First-principles data

Crystal	Symmetry	Theory	E_ads(H) from HSE06 [eV]	E_ads(N) from HSE06 [eV]	HSE06 adsorption energy of H relative to that of N [eV]
Zr32BC24N7 (001) surface	#123	the study of adsorption in HSE06 (starting from r2SCAN's structures)	-0.58	-0.95	0.37